Computed values

[ωB97X-D3(BJ)] gaseous Hf(NHtBu)(OMe)3⁺, doublet, cation of: (tert-butylamido)trimethoxohafnium: Hirshfeld charge on Hf = 0.91 e, Hirshfeld fragment charge, NH-t-Bu = 0.48 e, Hirshfeld charge per OMe ligand = -0.13 e, spin population (Hirshfeld) of the hafnium atom = 0.03, Hirshfeld spin population on the tert-butylamido ligand = 0.94, Hirshfeld spin population of each OMe group = 0.02